DFT results

Within RPBE, an adsorbed tantalum cluster of 4 atoms on the clean Ti-terminated TiN(111) surface (prior to any reaction with the substrate) (remark: the same calculation in r2SCAN+rVV10 missed its lab check; the slab's magnetism may be an artefact) is found to have an energy of the heaped or upright form less the flat-lying form of 1.60 eV.
Within r²SCAN+rVV10, an adsorbed ruthenium cluster of 3 atoms on single-layer MoS2 (prior to any reaction with the substrate) (remark: this method missed its lab check) is found to have an energy of the heaped or upright form less the flat-lying form of 0.41 eV.
Within r²SCAN+rVV10, In_4 on the (101) surface of α-cristobalite SiO2 bearing 4.9 F atoms per nm² (prior to any reaction with the substrate) (remark: this method missed its lab check) is found to have an energy of the heaped or upright form less the flat-lying form of 0.09 eV.
the Cu_4 cluster on OH/H-terminated Si(100)-(2×1) (one OH and one H per dimer, all OH on the same side of the dimer row) (prior to any reaction with the substrate) was studied in rev-vdW-DF2 (remark: the same calculation in r2SCAN+rVV10 missed its lab check; an atom lies within the surface; may include a change of the surface itself; rests on an intact structure that is metastable against reacting with the surface; the flat form isn't level), where its energy of the heaped or upright form less the flat-lying form equals 0.09 eV.